Calculated properties

gas-phase reaction Rh(NH<sub>2</sub>)<sub>2</sub>F<sub>4</sub> + NH<sub>3</sub> → Rh(NH<sub>2</sub>)<sub>3</sub>F<sub>3</sub> + HF / ωB97X-D3(BJ) / length of the newly formed H–F bond in the second product 0.93 Å / MBO of the newly formed H–F bond in product 2 0.97